At the HSE06 hybrid DFT level, tetragonal Bi3O2S3 (space group No. 139) shows a calculated energy band gap of 0.93 eV. Measurements on BaTe (Fm-3m) find a bulk modulus of 35.8 GPa. At the DFT (PBEsol) level, rock salt barium telluride (space group No. 225) shows an incompressibility of 32 GPa. According to r2SCAN meta-GGA, tetragonal intermetallic Ni14AlSn (space group No. 123) (remark: the magnetic order is undecided) has a magnetic moment per atom of 0.50 Bohr magnetons per atom. According to r2SCAN meta-GGA, hexagonal intermetallic TcIr (space group No. 187) has a formation energy of -0.23 eV atom⁻¹. At the r2SCAN meta-GGA level, tetragonal K2AlHF4(101) surface (space group No. 123) shows a specific surface energy of 0.38 J/m^2. At the r2SCAN meta-GGA level, tetragonal zirconium aluminum germanide Zr4AlGe (space group No. 97) shows an incompressibility of 115 GPa. According to r2SCAN meta-GGA, orthorhombic intermetallic ZrCu7Al5 (space group No. 44) has a density ρ of 6.33 g/cm^3, a ΔE vs. competing phases of 9 meV per atom, a cohesive energy of the solid of 4.24 eV atom⁻¹ and a total DOS at the Fermi energy of 0.26 per eV per atom. According to HSE06 hybrid DFT, orthorhombic cadmium stannate (Cd2SnO4) (space group No. 55) has a calculated energy band gap of 2.09 eV. At the r2SCAN+DMFT at 600 K with a fixed double counting, paramagnetic, with an assumed rate for phonons level, orthorhombic intermetallic Nd2Co2In (space group No. 65) (remark: with mostly assumed scattering) shows a dc resistivity ρ at T = 600 K (DMFT) of 75 micro-ohm cm and a thermoelectric power calculated within DMFT at 600 K of -15.8 μV K⁻¹. As measured, Np2C3 (I-43d) has a saturation moment per atom of 0.32 μB (Pu2C3 type). At the r2SCAN meta-GGA level, cubic neptunium sesquicarbide (Np2C3) (space group No. 220) shows a magnetic moment per atom of 0.00 Bohr magnetons per atom. At the HSE06 hybrid DFT level, tetragonal strontium bismuth tantalate shows a magnetic moment per atom of 0.00 Bohr magnetons per atom. According to r2SCAN with the coupling to phonons, Sc5Se6 (space group C2/m) has a γ (r2SCAN, with SOC correction if any) of 17.31 mJ/(mol K²). According to r2SCAN meta-GGA, rhombohedral mercury indium sulfide Hg2In2S (space group No. 166) has a G-modulus of 15 GPa and a Young's modulus of 40 GPa. At the r2SCAN meta-GGA level, monoclinic ordered Zr0.5Ti0.5Te2 (space group No. 10) shows a r2SCAN plasma frequency of 1.84 eV, a ρ(300 K) for 8 nm × 8 nm wire from r2SCAN of 143.5 micro-ohm cm, a Ziman resistivity ρe-ph at T = 77 K (r²SCAN) of 30.31 micro-ohm cm, a τ_Drude (300 K, r2SCAN) of 9.4 fs, a temperature coefficient of resistivity (TCR) due to electron-phonon scattering at 300 K, calculated with r2SCAN of 0.347 % per K and a ratio of the largest to the smallest principal resistivity of 6.98. According to r2SCAN with the coupling to phonons, monoclinic intermetallic Ba12Pd5Cu (space group No. 12) has a r2SCAN Sommerfeld coefficient of 30.64 mJ/(mol K²). At the r2SCAN meta-GGA level, monoclinic magnesium zinc telluride Mg2ZnTe3(13-3) surface (space group No. 9) shows a specific surface energy of 0.36 J/m^2.